We ran HSE06 ΔSCF on r²SCAN geometries on a Ga atom (neighbours O at 1.78, 1.79 and 1.83 Å; H at 1.70 Å; nearest metal Ga at 2.90 Å; 1.7 Å from the defect) at an O vacancy holding one H (charge +1; as H on metal; the missing O was bonded to 2 Ga and 1 Zn; nearest metals Ga at 2.0 Å, Ga at 2.0 Å, Zn at 2.6 Å, Ga at 3.1 Å and Ga at 3.3 Å) in amorphous Ga-Zn oxide (Ga:Zn = 5:1) (remark: not checked against measurements; a learned potential made the glass; without the cell's charged background, about 0.2 eV higher per unit of positive charge) and found that its ΔEB(Ga 2p) with respect to the pristine-film Ga average is 0.24 eV.
We ran r²SCAN on a vacancy of N next to interstitial H in beta-Si3N4 (P63/m) (on the N site with 3 Si neighbours at a mean 1.74 Å, net spin 0 μB at charge -2 and 1 μB at charge -3) (remark: such values missed their lab check) and found that its emission FWHM at 0 K for hole capture in charge state -3 is 0.62 eV.